First-principles data

formula & symmetry & theory & remark & mixing energy relative to Ni$_2$CuTe$_6$ and Ni$_2$CuS$_6$ in the C2/m structure [meV atom⁻¹] \\
\hline
Ni2CuTe2S4 & Cm & SG4 & doubtful: it includes the strain energy of another functional's geometry & 28.52 \\
Ni$_2$CuTeS$_5$ & #8 & r2SCAN+D3(BJ) & doubtful: the cell and its end members may not have kept one structure & 49.27 \\